{"formula": "SiGe", "sg": "P63/mmc", "xc": "SCAN", "⟨vF⟩ [10⁵ m/s]": 12.05, "energy difference ΔE with respect to the Cm phase [meV/atom]": 427.0}
{"formula": "hexagonal close-packed Re", "case": "uniaxially strained by +1.6% along [1-100]", "xc": "DFT (r2SCAN)", "remark": "doubtful", "⟨vF⟩ [10⁵ m/s]": 5.016}
{"formula": "Au", "sg": "Im-3m", "xc": "TPSS", "⟨vF⟩ [10⁵ m/s]": 14.12}
{"formula": "L11 CuPt", "case": "constrained to the NiPt lattice", "xc": "DFT (r2SCAN)", "⟨vF⟩ [10⁵ m/s]": 8.401}